1. F-terminated Si(111) (one F per surface Si atom), etch step (*Si)3SiF + HCl(g) → (*Si)2SiClF + *SiH (HCl breaking the Si-Si back bond), 1.15 nm² surface cell: rev-vdW-DF2//r2SCAN+rVV10 (remark: not checked against measurements) adsorption energy ΔE_ads of the unreacted species (more negative = more strongly bound) -0.10 eV, product energy relative to the separated reactants -0.09 eV
2. AlH3 adsorbed on Al/Co-terminated CoAl(110): RPBE//rev-vdW-DF2 (remark: the same calculation in rev-vdW-DF2 missed its lab check on binding energies) adsorption free energy in the harmonic approximation at 200 °C and 10 Pa -1.95 eV, adsorption free energy in the harmonic approximation at 300 °C and 10 Pa -1.72 eV, adsorption free energy in the harmonic approximation at 400 °C and 10 Pa -1.50 eV